First-principles data

[r2SCAN+rVV10] Cu3Sn2Si3P6 [I-43m]: formation enthalpy = -0.15 eV/atom